| crystal | symmetry | case | method | remark | result | lab value |
|---|---|---|---|---|---|---|
| tetragonal HfZrGe₂O₈ | I-4m2 | - | PBE | - | crystal density 6.224 g cm⁻³; average nearest-neighbor distance 1.837 Å; lattice parameter a 6.765 Å; cell parameter along the c axis 6.331 Å; mean bond length at the Ge site for 4-fold coordination 1.776 Å | - |
| monoclinic Pb₄SnTe₅ | C2/m | bismuth-on-lead substitution (site 1 of 2), 1/12 substitution | r2SCAN | - | calculated widest band gap in the vicinity of the Fermi level 0.680 eV; calculated HOMO-LUMO gap 0.000 eV | Pb0.8Sn0.2Te (alloy, Fm-3m): band gap = 0.21 eV (300 K, p-type, electrolyte contact, near-surface region, capacitance-voltage extrapolation) |
| VMoS4 | P-1 | - | vdW-DF | - | average volume per atom 19.5 Å3/atom | - |
| tetragonal CsAgO | I4/mmm | neutral cesium-on-silver antisite defect, vs. pure elements, 36 atoms/cell | r2SCAN | - | defect formation enthalpy ΔHf -0.27 eV | - |
| rhombohedral In₂NP | R3m | neutral vacant indium site (next to 1 N), vs. pure elements, 28 atoms/cell | PET-OMat-S (machine-learned potential) | - | defect formation enthalpy ΔHf 1.87 eV | - |
| orthorhombic SiGeO₄ | C222₁ | - | PBEsol | doubtful: it includes the strain energy of another functional's geometry | SiO₂–GeO₂ mixing energy (P41212 endmembers as reference) 13.35 meV atom⁻¹ | - |
| rock-salt TaC | Fm-3m | (110) surface, 14.3 Å film | MACE-MPA-0 (machine-learned potential) | - | surface energy per unit area 2.64 J/m² | TaC (phase not stated): mean surface energy = 1.29 J/m² (1373 K) |
| tetragonal CsScBr₂Cl | P4/mmm | - | PBE | - | formation energy from the elements -1.79 eV atom⁻¹ | - |
| monoclinic TiMo₆ | C2/m | (100) facet, 8.9 Å thick | r2SCAN | - | E_vac − EF 4.03 eV | - |
| alpha-cristobalite-like CO₂ | - | (001) facet, 4.2 Å thick | PBEsol | - | CBM depth below vacuum 3.81 eV | - |
| rhombohedral In₄AlP₃As₂ | R3m | (11-20) facet, 8.4 Å thick | PBE | - | surface energy per unit area 0.54 J/m² | - |
| orthorhombic Si₄CGe₃ | Amm2 | sulfur-on-carbon substitution, 1/4 substitution | PBEsol | - | electronic DOS in a window of about ±0.4 eV centered on the Fermi energy 0.117 states/eV per atom | - |
| TiPtTe4 | C2/m | - | PBE+D3(BJ) | - | electronic DOS in a window of about ±0.4 eV centered on the Fermi energy 0.592 states/eV per atom; Drude plasma energy ħω_p averaged over directions 2.889 eV; direction-averaged ρλ 24.62 10⁻¹⁶ Ω m² | - |
| marcasite CrSb₂ | - | (010) facet, 10.3 Å thick | PBEsol | not the ground state | electronic DOS in a window of about ±0.2 eV centered on the Fermi energy 0.691 states/eV per atom; near-EF spin polarization 27.44 %; largest local magnetic moment (spin contribution) 3.400 μB | - |
| tetragonal LaSi₂TaO₈ | I-4m2 | - | HSE06@PBE | - | calculated direct gap Eg,dir 5.125 eV | - |
| monoclinic SnGeTe₂ | Cm | (010) facet, 4.3 Å thick | LDA | - | CBM depth below vacuum 3.95 eV | - |